gas-phase DEA reaction TaF2Cl2 + e⁻ → TaFCl2 + F⁻
functional: ωB97M-V//ωB97X-D3(BJ)
remark: not checked against measurements; a ground state's spin is unsure; spin-contaminated
thermochemical threshold energy at 0 K: 2.44 eV